Calculated properties

r2SCAN ΔSCF on r2SCAN+rVV10 geometries run on pristine tungsten (110) substrate, surface W atom (bonded to H and 10 W, and to C of the adsorbate; level with the adsorbate-free surface's top heavy atom; one of 3 alike) beside intact adsorbed (2,4-dimethylpentadienyl)(ethylcyclopentadienyl)ruthenium, coverage = 0.88/nm2 (remark: its lab check passed, but had no case like this; partly dissociated, with a bond stretched by over 18%) finished: W 4f7/2 binding energy (referenced to the Fermi level, calibrated to one measured line) = 31.23 eV, W 4f7/2 core-level shift with respect to the substrate line = -0.16 eV, W 4f7/2 initial-state shift vs. the substrate line = -0.03 eV, ΔBE_final(W 4f7/2) vs. substrate peak = -0.13 eV